crystal  case  theory  remark  segregation energy from the ninth atomic layer to the top atomic layer (a covered site) (negative if favourable) [eV]  segregation energy from the ninth atomic layer to the top atomic layer (a threefold site next to one anion) (negative if favourable) [eV]
H-terminated GaP(001)-(2×2)  neutral Se atom on P's site, one H on each dimer, 1.18 nm² cell  HSE06-D3(BJ)//r2SCAN+rVV10  r2SCAN+rVV10 missed its lab check; includes a rearrangement of the surface; its electronic state is in doubt  -0.59  -1.18